Ba3SiSe5 in No. 186 by DFT-r2SCAN => formation enthalpy -1.77 eV atom⁻¹